First-principles data

- InHgS (P4/mmm): PET-MAD-S 1.6 (machine-learned potential) bulk modulus 33 GPa
- CsCrP2Se7 (C2): MACE-MPA-0 (machine-learned potential) E_f -0.42 eV atom⁻¹
- TiSi3O8 (Immm): r2SCAN+rVV10 calculated lowest direct band-gap energy E_dir 2.232 eV
- In2GaP3 (P3m1): PET-OMat-S (machine-learned potential) V/N 24.6 Å3/atom
- rhombohedral SbFeO3 (R3m, no. 160), +0.75% uniaxial strain parallel to [0001]: DFT (r2SCAN) average electron effective mass 2.84 m0
- 1T-platinum(IV) sulfide, under biaxial strain of -3.6% in the (0001) plane, other dimensions fixed: rev-vdW-DF2 E(ε) − E(0) 43.57 meV/atom, mean in-plane stress σ_∥ (positive = tensile) -11.30 GPa
- Ti3Nb2N5 (Immm), -1% biaxial strain in the (001) plane: DFT (PBEsol) V/N 9.7 Å3/atom
- cubic indium(III) fluoride (Pm-3m, no. 221), biaxial ε_∥ = -2%, (110) plane: DFT-LDA calculated E_gap 3.75 eV [observed: unstrained InF3 (R-3c): band gap 8.2 eV]
- tetragonal Al5PtW2 (P4/mmm, no. 123): AM05 V/N 14.9 Å3/atom
- tetragonal SrK2H2Br2 (P4/mmm, no. 123), under 8 GPa: PBEsol+D3 V/N 22.7 Å3/atom
- rhombohedral NbTa4C5 (R-3m, no. 166), biaxial ε_∥ = -0.5%, (0001) plane: DFT (PBE) ε_zz (z normal to the (0001) plane) 0.374 %
- GaScSi2O7 (C2): DFT (PBEsol) average electron effective mass 0.63 m0
- ScInO3 (R32), -0.8% uniaxial strain along [11-20]: DFT (PBEsol) V/N 12.2 Å3/atom
- indium(II) telluride, 2D sheet: DFT (PBEsol) valence band maximum below the vacuum level 5.47 eV
- monoclinic VNbHf2N4 (C2/m, no. 12), +0.8% uniaxial strain parallel to [010]: SevenNet-l3i5 (machine-learned potential) V/N 10.9 Å3/atom
- monoclinic Cd2AsPTe6 (Cm, no. 8), lattice parameters set to Cd2SbPTe6 values: hybrid DFT (HSE06) calculated E_gap 0.00 eV
- rhombohedral AlGaAsSb (R3m, no. 160), under 3 GPa: DFT (PBE) minimum optical phonon frequency ω_min at the Γ point (imaginary modes negative) 51.09 cm^-1
- trigonal ZnCd2MgS4 (P3m1, no. 156), under biaxial strain of +1.5% in the (0001) plane, other dimensions fixed: DFT (PBEsol) E(ε) − E(0) 3.843 meV/atom, mean in-plane stress σ_∥ (positive = tensile) 1.984 GPa
- monoclinic MoWS2Se2 (Cm, no. 8): GFN1-xTB (tight binding) (remark: doubtful: it relaxed to a cell whose proportions differ from the given one's by over 8%) directionally averaged hole effective mass (harmonic mean) 0.894 m0
- monoclinic Sn5Ge3O8 (Cm, no. 8), under 1.5 GPa: r2SCAN+rVV10 calculated lowest direct band-gap energy E_dir 1.981 eV
- orthorhombic aluminium niobate (Pbcn, no. 60), biaxial ε_∥ = +2.4%, (001) plane: DFT (PBEsol) calculated lowest direct band-gap energy E_dir 2.832 eV
- CuAu-ordered GaInSb2 (P-4m2, no. 115): DFT (PBEsol) V/N 31.6 Å3/atom
- CaF2-type cobalt disilicide, biaxial ε_∥ = -1.5%, (001) plane: DFT (PBEsol) density of states within about 0.2 eV of the Fermi energy 0.338 states/eV per atom, mean carrier speed at the Fermi energy 7.502 10⁵ m/s, E(ε) − E(0) 4.353 meV/atom, mean in-plane stress σ_∥ (positive = tensile) -3.494 GPa
- monoclinic SnGe7 (Cm, no. 8), biaxial ε_∥ = -2%, (001) plane: DFT (PBE) V/N 25.0 Å3/atom